Simulation summary

Al5W (P6322), 0.2 at.% excess Al by RPBE + dilute-defect thermodynamics (remark: the same calculation in r2SCAN missed its lab check on diffusion in compounds) => in-plane (⟂ c) effective diffusion activation energy at 300 °C, Al vacancy mechanism, including formation and migration terms 2.04 eV, effective activation energy for diffusion in the basal plane via the Al antisite-vacancy pair at 300 °C (formation + migration) 4.68 eV, in-plane (basal) effective diffusion activation energy for interstitial Al at 300 °C, sum of formation and migration energies 4.33 eV
rutile TiO2(110) after surface fluorination to a terminal F coverage of 5.2/nm² and a bridging F coverage of 5.2/nm², etch step *TiF2 + HCl(g) → *TiF2-Cl + H (on 1 O) (HCl splitting its H-Cl bond), 1.15 nm² cell, site where one titanium atom initially has bonds of 1.86, 1.90, 1.90 and 2.02 Å to oxygen and 1.97 and 1.97 Å to fluorine by transition-state theory on ωB97M-V//r2SCAN+rVV10 (remark: not checked against measurements; a lower path may exist; a surface atom is also pulled from its site; sensitive to the slab's thickness; the surface is metastable, as it has a lower form) => log10(rate/s⁻¹) per free site, from the gas at 1 Torr and 25 °C -22.3, log10(rate/s⁻¹) per free site, from the gas at 1 Torr and 250 °C -11.9, log10(rate/s⁻¹) per free site, from the gas at 1 Torr and 600 °C -6.3, log10 k (k in s⁻¹) at 25 °C, starting from the adsorbed state -16.4, log10 k (k in s⁻¹) at 250 °C, starting from the adsorbed state -4.8
(Ca, Nb)-codoped w-GaN with Ca on 4.17% and Nb on 2.08% of cation sites, zero stress, one Ga45Ca2NbN48 special quasirandom structure (SQS), single-domain by r2SCAN+rVV10 (remark: not checked against measurements) => piezoelectric tensor element e33 0.87 C/m2, piezoelectric tensor element e31 -0.43 C/m2, piezoelectric tensor element e15 -0.31 C/m2, e31,f -0.69 C/m2
CH2CHCHCH2 on Si-terminated tetragonal MoSi2(112) by detailed balance with unit sticking on optB88-vdW//rev-vdW-DF2 (remark: the same calculation in rev-vdW-DF2 missed its lab check on binding energies) => log10(k_des/s⁻¹) at 200 °C -5.1, log10(k_des/s⁻¹) at 300 °C -1.1, log10(k_des/s⁻¹) at 400 °C 1.8
perovskite-type SrTiO3, (001) film at +1% biaxial strain, space group Ima2, pseudocubic axes a ≤ b, single domain at 0 K and fixed strain by r2SCAN+rVV10 with PBEsol's Born charges and ε∞ (remark: this method missed its lab check; the cell is polar, so this may be a frozen ferroelectric's response; omits the quantum motion that keeps real SrTiO3 non-polar) => average total (electronic + ionic) dielectric constant 157, through-thickness static relative permittivity 204, static k-value in the a direction 134, static dielectric tensor component εbb 134, zero-frequency relative permittivity for E ∥ c 204
alpha-quartz SiO2, N_O–H_i, charge +1, spin 1/2, about C1 symmetry, nucleus: Si with 3 O at 1.58 to 1.59 Å and 1 N at 1.80 Å, 1.8 Å from the atom with the most spin, mean of 2 alike by DD-PBE0 on HSE06 geometries => Voronoi atomic spin population ρ -0.005 electrons
PtIn (C2/m, No. 12), r²SCAN geometry, b < c < a setting by LAK + Boltzmann transport with a constant mean free path (remark: the same calculation in r2SCAN missed its lab check; so anisotropic that a polycrystal's value can lie far from the mean) => ordinary ⟨RH⟩ (295 K, B → 0, orientation average) 0.050 ×10⁻¹⁰ m³/C
wurtzite AlN (P63mc), interstitial Ti by DFT (r2SCAN) => Ti–N nearest-neighbour bond length for charge +4 1.83 Å, Ti–N nearest-neighbour bond length for charge +3 1.85 Å, Ti–N nearest-neighbour bond length for charge +2 2.01 Å, Ti–N nearest-neighbour bond length for charge +1 2.12 Å, Ti–N nearest-neighbour bond length for charge 0 2.15 Å
amorphous porous organosilicate (SiCOH) with a 2:3 molar ratio of methyl groups to silicon (Si27C18O45H54 structural model), reaction Si-CH3 + HF → Si-F + CH4 of one molecule with one Si-CH3 bond, single typical site: bond length 1.83 Å, Si under attack with 3 O and 1 C neighbors, departing C with 3 H and 1 Si neighbors and angles to the bond of 110°, 110° and 112° by PBE0-D3(BJ) on r2SCAN+rVV10 geometries (remark: barely checked against measurements; the glass is a bond-switching model; probably about 0.2 eV too low, to judge by coupled cluster on molecules) => energy of the transition state with respect to the separated reactants (free molecule and glass) 1.59 eV, transition-state energy above the molecule's lowest state beside the bond 1.98 eV
an isolated pair of neutral F and Sc atoms, lowest electronic state found, relative to the separate atoms by scalar-relativistic CCSD(T) (remark: not checked against measurements) => pair interaction energy at an interatomic distance of 1.5 Å -4.228 eV
InP(110)-supported Ir_3 cluster (bare support), lowest energy found, reactions with the surface allowed by DFT (PBEsol) (remark: the same calculation in r2SCAN+rVV10 missed its lab check; may include a change of the surface itself; an atom lies within the surface; it reacts with the surface, and a lower structure may well be missing) => E_form per atom (vs. bulk metal) 0.70 eV, cluster binding energy per atom with respect to atoms in vacuum (> 0 if bound) 7.68 eV
H loss from Ta(CH3)(NH3)Cl2* to give Ta(CH3)(NH2)Cl2* and H* on the N-terminated (10-11) facet of epsilon-TaN by optB88-vdW//rev-vdW-DF2 (remark: this method puts whole depositions too far uphill) => reaction energy for separately adsorbed reactants and products -1.46 eV
electron-impact ion-pair formation from gas-phase IrI3 giving IrI2⁺ and I⁻ by PBE0-D3(BJ)//ωB97X-D3(BJ) (remark: not checked against measurements; a ground state's spin is unsure) => 0 K thermochemical limit for the reaction 7.46 eV
a-SiCN:H with 39 at.% H (modeled as Si36N22C28H54), reaction Si-C + H2 → Si-H + H-C of one molecule with one Si-C bond, at one 1.92 Å bond picked as typical, with the attacked Si bonded to 2 N and 2 C, and the leaving C to 4 Si at angles of 98°, 106° and 108° to the bond, at the transition state by r2SCAN+rVV10 (remark: the glass is a bond-switching model; other bonds change too) => Bader charge on the attacked Si atom 2.89 e, partial charge (Bader) on the leaving C -2.38 e, Bader charge of the molecule's attacking hydrogen -0.47 e, Bader charge q(H) of the transferred atom 0.04 e
layered hexagonal (held flat) AlN with Cr on 33.3% of the cation sites, stress-free, one quasi-random Al32Cr16N48 cell by DFT (r2SCAN) (remark: not checked against measurements; an electronic state is unsure) => lattice constant a 3.356 Å, cell length c 4.130 Å
hydrogenated amorphous silicon carbide (SiC:H) with 42% H (modelled as Si40C44H60), reaction Si-CH3 + HF → Si-F + CH4 of one molecule with one Si-CH3 bond, at one 1.85 Å bond picked for a low transition state, with the attacked Si bonded to 4 C, and the leaving C to 3 H and 1 Si at angles of 105°, 111° and 116° to the bond by r2SCAN+rVV10 (remark: barely checked against measurements; the glass is a bond-switching model; probably about 0.2 eV too low, to judge by coupled cluster on molecules) => energy of the transition state with respect to the separated reactants (free molecule and glass) 1.10 eV, transition-state energy above the molecule's lowest state beside the bond 1.60 eV
amorphous multicomponent oxide with In, Ga and Zn cations in a mole ratio of 2:1:2, O atom (bonded to 2 In and 2 Zn; 2.79 Å from the defect) at an O vacancy (charge +2; the missing O was bonded to 2 In and 2 Zn; nearest metals Zn at 1.8 Å, In at 2.3 Å, Zn at 2.9 Å, In at 2.9 Å and Zn at 3.2 Å) by DFT (r2SCAN) (remark: not checked against measurements; a learned potential made the glass; without the cell's charged background, about 0.2 eV higher per unit of positive charge; with the core hole its sign may differ) => O 1s BE shift (initial state only) vs. mean O BE of the defect-free film 0.13 eV, initial-state O 1s core-level binding energy shift relative to the same atom in the defect-free structure -0.03 eV
elementary step CH2C(O)CHC(CH2)O* + * → CH2C(O)CHC(CH)O* + H* on Co(0001) by r2SCAN+rVV10//rev-vdW-DF2 (remark: not checked against measurements; its magnetic state may differ from rev-vdW-DF2's) => reaction energy for separately adsorbed reactants and products 0.13 eV
InGaZnO4 (P2/m, No. 10), O_i center, row-ordered Ga/Zn, charge state -1, S = 1/2, approximate Cs symmetry by hybrid DFT (HSE06) (remark: this charge is never the stable one; the state is in doubt) => net spin magnetization summed over all Ga sites -0.01 electrons, net spin magnetization summed over all In sites 0.00 electrons, net spin magnetization summed over all O sites 1.02 electrons, net spin magnetization summed over all Zn sites -0.01 electrons
HCHO adsorbate on the clean (0001) surface of ruthenium, non-dissociative adsorption, θ = 0.99 nm⁻² by rev-vdW-DF2 (remark: the same calculation in r2SCAN+rVV10 missed its lab check) => Ead (negative values indicate attraction to the surface) -1.39 eV
amorphous Si3N4 with 4.3 NH2 and 4.3 NH per 100 Å² of surface, reaction [C2H3O2]* + HfCp(NMe2)3 → NMe2* + [C2H3O2]Hf(C5H5)(NMe2)2 (HfCp(NMe2)3 = (cyclopentadienyl)tris(dimethylamido)hafnium) at a full inhibitor layer of acetic acid (bound by AcOH + NH2* → C2H3O2* + NH3; 4.3 per nm²), A = 1.16 nm² per cell by HSE06-D3(BJ)//r2SCAN+rVV10 (remark: not checked against measurements; a higher saddle may lie on the way; its edge-sharing tetrahedra may be unusually reactive; one patch of a glass that a learned potential made; the slab has a lower form) => apparent barrier (transition state vs. separated reactants) 2.58 eV, activation barrier relative to the adsorbed state 3.48 eV
W (Im-3m, No. 229), compression ∥ [100], all other σij = 0 by DFT (r2SCAN) => compressive Cauchy stress at a compressive strain of 10.9% 51.6 GPa, compressive Cauchy stress at a compressive strain of 12% 49.8 GPa, compressive Cauchy stress at a compressive strain of 14% 36.1 GPa
Al(CH3)3* + TaI5* → Al(CH3)3I* + TaI4* on Al3Ta(110) (Al termination) by rev-vdW-DF2 (remark: this method missed its lab check; only an estimate, as no saddle converged; further bonds break past the saddle) => transition-state energy relative to the separately adsorbed reactants 0.37 eV
one Mn atom on free-standing pristine monolayer InSe by r2SCAN+rVV10 (remark: not checked against measurements; the top is a crossing of two electronic states; may not be converged) => barrier to cross the sheet from its most stable binding site 0.78 eV